We ran r2SCAN on HSE06 geometries on Sc on Sn's site in rutile SnO2 in P42/mnm (charge +1, spin 1, about C2v symmetry, nucleus: Sn with 6 O at 2.00 to 2.18 Å, 2.18 Å from the atom with the most spin, mean of 2 alike) and found that its Voronoi spin population of the atom is -0.007 electrons.
When an F atom (bonded to Si; one of 3 alike) of intact adsorbed SiF4 on surface-fluorinated (-111)-oriented monoclinic HfO2 (fluorine areal density 18.3 nm⁻²) (adsorbate coverage of 0.76 per nm²) is calculated with r2SCAN ΔSCF on r2SCAN+rVV10 geometries (remark: its lab check passed, but had no case like this; the surface is metastable, as it has a lower form), the F 1s BE (vs. E_vac of the adsorbate-free surface, one-point calibration to experiment) is 694.14 eV.
We ran harmonic transition-state theory on optB88-vdW//rev-vdW-DF2 on the elementary step CCCC(CF2)O* → CCCC(CF)O* + F* on the Al/Cu-terminated η2-CuAl(001) surface, with cell axes ordered b < c < a (remark: the same calculation in rev-vdW-DF2 missed its lab check on barriers; the saddle has no imaginary mode on a rigid slab; the saddle is mainly another motion than the bond's breaking) and found that its log10 of the forward rate coefficient in s⁻¹ at 200 °C is 10.0, its log10 of the forward rate coefficient in s⁻¹ at 300 °C is 10.4 and its log10 of the forward rate coefficient in s⁻¹ at 400 °C is 10.7.
When an O atom (bonded to 4 In at 2.18 to 2.31 Å) in amorphous In-Ga-Zn-O (In:Ga:Zn = 10:1:1) (quenched structure 5, no defects) is calculated with r²SCAN (remark: such values missed their lab check; a learned potential made the glass), the oxygen-17 quadrupolar coupling C_Q is 3.09 MHz and the η_Q is 0.28.
We ran r²SCAN on a Ga atom (neighbours O at 1.86, 1.88, 1.91, 2.02 and 2.06 Å; nearest metal Ga at 2.90 Å; 4.49 Å from the defect) at an O vacancy with one H 2.9 Å away (charge 0; as H on metal; the missing O was bonded to 3 Ga; the metals nearest to the vacant site are Ga at 1.4 Å, Ga at 1.8 Å, Ga at 2.6 Å, Ga at 3.4 Å and Ga at 3.5 Å) in amorphous Ga2O3 (remark: not checked against measurements; a learned potential made the glass; this method's Ga and In couplings were 30 to 70% too small in two measured radicals; the isotropic part lacks core polarization; this form is never the stable one in HSE06) and found that its ⁶⁹Ga isotropic hyperfine coupling constant is 38.5 MHz, its smallest-magnitude principal value of the ⁶⁹Ga hyperfine tensor is 34.6 MHz, its ⁶⁹Ga hyperfine principal value (intermediate in magnitude) is 35.6 MHz and its ⁶⁹Ga hyperfine coupling A_zz (largest-magnitude principal value) is 45.2 MHz.
When the etch step (*Ge)GeF3 + Cl2(g) → *GeCl + GeClF3(g) (Cl2 breaking the last Ge-Ge back bond; once the site has reacted with 2 F2) on Ge(111) with every top Ge atom bearing a single F (1.25 nm² surface cell) is calculated with ωB97M-V//r2SCAN+rVV10 (remark: not checked against measurements; an adsorbed atom starts beneath the surface), the reaction energy ΔE = E(separated products) − E(separated reactants) is -2.31 eV.
When CH3OH* → CH3* + OH* on the Rh(111) surface with 1.9 (Cp) nm⁻² preadsorbed (surface cell area 1.57 nm²) is calculated with r2SCAN+rVV10//rev-vdW-DF2 (remark: the same calculation in rev-vdW-DF2 missed its lab check on clean surfaces' barriers; a lower path, on which other bonds change too, may exist; the slab's lower magnetic state isn't used), the reaction barrier measured from the adsorbed reactant is 2.01 eV, the reverse barrier height, E_b,rev, from products at infinite separation on the surface is 2.39 eV and the E_a,app (from the gas-phase reactant) is 1.39 eV.
When Be on Ga's site next to interstitial F in wurtzite GaN in P63mc (charge -1, spin 1/2, about Cs symmetry, nucleus: Be with 1 F at 1.54 Å and 3 N at 1.80 to 1.82 Å, part of the defect, 3.12 Å from the atom with the most spin) is calculated with r2SCAN on HSE06 geometries, the isotropic ⁹Be HFCC a_iso is 0.72 MHz, the axial component b of the beryllium-9 hyperfine tensor (A∥ = A_iso + 2b) is -0.49 MHz, the ⁹Be quadrupole coupling constant is 0.80 MHz and the Voronoi spin population of the atom is 0.000 electrons.